Compound	Space group	System	Method	Remark	Surface energy γ [J m-2]
ZrNiIr	Imma	(103) surface, no spin	r2SCAN	-	2.34
cubic Al16Ni7Hf6(110) surface	Fm-3m, #225	spin-paired calculation	r2SCAN	-	1.97
tetragonal CuK2Cl5(213) surface	I4mm, #107	-	r²SCAN+rVV10	may be polar	0.23
MoPt2	Immm	(015) surface	RPBE	-	2.08
hexagonal SnIrEr(30-32) surface	P-62m, #189	-	r2SCAN	-	1.35
tetragonal Nb5Si3(321) surface	I4/mcm, #140	-	r2SCAN	-	2.47
monoclinic Cd2Cs2O3(001) surface	P21/c, #14	-	r2SCAN	-	0.39
tetragonal Zr3P(411) surface	P42/n, #86	-	r2SCAN	-	1.85